DFT results

ordered Hf0.5Zr0.5O2 (space group Pc), aluminum at the hafnium position paired with aluminum at the zirconium position, polar orthorhombic phase, Hf and Zr in alternate (001) planes, charge -1, spin 1/2, about C1 symmetry, nucleus: Hf with 7 O at 2.00 to 2.42 Å, 2.42 Å from the atom with the most spin
functional: r²SCAN on HSE06 geometries
remark: this charge is never the stable one; the isotropic part lacks core polarization
isotropic hyperfine coupling constant of ¹⁷⁷Hf: -11.4 MHz
¹⁷⁷Hf dipolar HFC A_dip (A∥ = A_iso + 2A_dip): -0.38 MHz

o-hafnium oxide (space group Pca2_1), tantalum at the hafnium position, charge -1, spin 1, about C1 symmetry, nucleus: Hf with 7 O at 2.05 to 2.26 Å, 3.51 Å from the atom with the most spin
functional: DD-PBE0 on HSE06 geometries
remark: hardly checked against measurements for such a metal; the electron may be partly the host's own; the isotropic part lacks core polarization
isotropic hyperfine coupling constant of ¹⁷⁷Hf: 5.66 MHz
¹⁷⁷Hf dipolar HFC A_dip (A∥ = A_iso + 2A_dip): 0.22 MHz